Mg3SSeTe (space group Imm2) by r²SCAN -> calculated E_gap 2.46 eV
TiCoCu (space group Imma) by r²SCAN -> V/N 12.5 Å^3/atom
HfZr3O8 (space group C2/m) by GGA-PBEsol -> distance from oxygen to the closest atom in its first coordination shell 2.079 Å, maximum first-shell bond length around oxygen 2.104 Å
Ge4S5Se3 (space group P1), at 4 GPa by LDA (remark: doubtful) -> density of electronic states g(E) within roughly 0.4 eV on either side of the Fermi level 0.198 states/eV per atom